DFT results

- GaRh$_{4}$Ir$_{2}$Mo (No. 123): vdW-DF-cx (remark: doubtful: it includes the strain energy of another functional's geometry) enthalpy of mixing ΔH$_{mix}$ from the P4/mmm end members MoRh$_{6}$Ga and MoIr$_{6}$Ga 0.081 meV atom⁻¹